Simulation summary

bare (0001) face of ruthenium, reaction Hf(NMe2)4 → Hf(NMe2)3* + NMe2* (Hf(NMe2)4 = tetrakis(dimethylamido)hafnium) at a full inhibitor layer of N,N-dimethylaniline (bound by PhNMe2 → C8H10N* + ½ H2; 1.9 per nm²), 1.57 nm² of surface per supercell by rev-vdW-DF2//r²SCAN+rVV10 (remark: not checked against measurements; the inhibitors move aside, over an unknown barrier) => ΔE, separated reactants → adsorbed products 0.45 eV
the reaction BF* → B* + F* on Mo(321) by optB88-vdW//rev-vdW-DF2 (remark: not checked against measurements) => reaction energy at infinite separation of the adsorbed species -0.48 eV